Calculated properties

With r2SCAN+rVV10, we obtain for InTe2 (Cmcm) an absorption of a small sphere in water (400 to 700 nm) of 14 μm²/μm³ and an absorption of a small sphere in water (700 to 1350 nm) of 4.0 μm²/μm³. Calculations on Ba2Pd4AuBi3 (P-4m2) with r2SCAN+rVV10 yield an absorption of a small sphere in water (400 to 700 nm) of 24 μm²/μm³ and an absorption of a small sphere in water (700 to 1350 nm) of 9.0 μm²/μm³.